Formula	Symmetry	Theory	Total magnetic moment per atom [Bohr magnetons per atom]
Ca7 O16 V8 Zn1	C2/m	r²SCAN	0.00